Computed values

Crystal  Symmetry  Case  Theory  Remark  Surface formation energy [J/m²]
Sn4Fe(101) surface  P4/mcc  8.5 Å film  DFT-PBEsol  -  0.78
Au2RhSc(100) surface  I-4m2  4.0 Å film  SG4  doubtful: it includes the strain energy of another functional's geometry  1.70
SnK2RbSb3(010) surface  Cm  4.3 Å film  hybrid DFT (HSE06)  doubtful: it includes the strain energy of another functional's geometry  0.30
PtSeTe  C2/m  (010) surface, 9.9 Å film  DFT (r2SCAN)  doubtful: it includes the strain energy of another functional's geometry  0.85